Simulation summary

r²SCAN+D3(BJ)-ATM+SOC run on triclinic BeZnTeSe (P1) finished: mixing enthalpy with respect to R3m BeZnTe₂ and R3m BeZnSe₂ = 39.33 meV per atom